DFT results

hexagonal CIn3Zr5 [P63/mcm] by r2SCAN → G-modulus 63 GPa, Young's modulus E 158 GPa
tetragonal AlCuHg2Se4 [I-4] by r2SCAN+rVV10 → G-modulus 20 GPa, Young's modulus E 54 GPa